Simulation summary

HCHO adsorbed on Ir(111) precovered with 1.9 (EtCp) per nm² (1.61 nm² cell) was studied in r2SCAN+rVV10//rev-vdW-DF2 (remark: the same calculation in rev-vdW-DF2 missed its lab check on clean surfaces), where its adsorption energy (negative if bound) equals -1.26 eV.